Simulation summary

[Slack's formula on r2SCAN+U's elastic constants] ZnNi3O7 (R-3): κ_lat at 300 K from Slack's equation = 1.7 W m⁻¹ K⁻¹
[r2SCAN+U] Zn2W3O8 (P213): G-modulus = 59 GPa, Young's modulus of elasticity = 158 GPa
[r2SCAN+U] Zn5Be4Fe3Si6O24 (P1): fraction of the positive contribution to thermal expansion canceled by modes with negative Grüneisen parameters at 300 K (r2SCAN+U) = 7 %, average linear thermal expansion coefficient at 300 K from r2SCAN+U in the full quasi-harmonic approximation = 4.4 10⁻⁶/K, thermoelastic relaxation strength ΔTE (r2SCAN+U, T = 300 K) = 2.46 parts per thousand
[DFT-r2SCAN] NbBO4 (I41/amd), temperature: 300: r2SCAN Boltzmann-transport lattice thermal conductivity κl along the best-conducting direction at 300 K = 46.25 W m⁻¹ K⁻¹, Tr(κL)/3 of the isotopically pure material at 300 K (BTE, r2SCAN functional) = 38.70 W m⁻¹ K⁻¹, 4-phonon to total scattering rate ratio for heat-carrying modes (phonon BTE, r2SCAN, 300 K) = 2.1 %, cutoff MFP giving half of the total lattice thermal conductivity at 300 K by the BTE with the r2SCAN meta-GGA = 109.1 nm, lattice thermal conductivity along the a axis at 300 K from the Boltzmann transport equation with r2SCAN = 34.66 W m⁻¹ K⁻¹, lattice thermal cond. κ_latt ∥ b (T = 300 K, r2SCAN, Boltzmann eq.) = 34.66 W m⁻¹ K⁻¹
[DFT-HSE06] HfZrO4 (Pc): mean atomic volume = 11.2 Å^3/atom
[DFT-r2SCAN] ScZrC2 (R-3m): E_form = -0.66 eV per atom
[r2SCAN, with independent particles] Hf2Co2SnBi (P-4m2): k (film, λ = 365 nm) = 2.92, real part of the film's complex refractive index at 365 nm = 3.52
[DFT-r2SCAN] LiGe (P2/m), (110) surface: workfunction = 3.84 eV